DFT results

Compound, Symmetry, Case, Theory, Remark, Enthalpy of formation [eV per atom]
cubic Br6CdCs2Pb, "Fm-3m, #225", -, PET-OMAD-S (machine-learned potential), -, -1.38
trigonal CeCu2LaSn2, "P-3m1, #164", 1 + 1 superlattice, r2SCAN, doubtful: it includes the strain energy of another functional's geometry, -0.59
GaInS2, -, isolated sheet, PET-OMat-S+D3(BJ) (machine-learned potential), -, -0.57
trigonal Mg3S2Se, "P-3m1, #164", -, MACE-MPA-0 (machine-learned potential), -, -1.35